Calculated properties

anion dissociation (MoO(NH<sub>2</sub>)<sub>2</sub>⁻ → Mo(NH<sub>2</sub>)<sub>2</sub>⁻ + O, gas phase) was studied in ωB97M-V//ωB97X-D3(BJ) (remark: not checked against measurements), where its fragmentation energy at 0 K equals 6.89 eV.